Simulation summary

When Ru3PtNi3Ge4 (P3m1) (-0.75% biaxial strain in the (0001) plane) is calculated with MACE-MPA-0 (machine-learned potential), the volume is 14 Å³ per atom.
We ran LDA+U on La2FeAlO6 (P4/mmm) and found that its computed band gap is 0.0 eV.
We ran DFT-LDA on ordered Mg0.5Zn0.5O (P3m1) (at 5 GPa) and found that its mean electronic relative permittivity is 3.746 and its long-wavelength refractive index (mean over directions) is 1.935.
When SrPbZrTiO6 (P4mm) is calculated with GW (G0W0 from PBE), the computed band gap is 3.5 eV.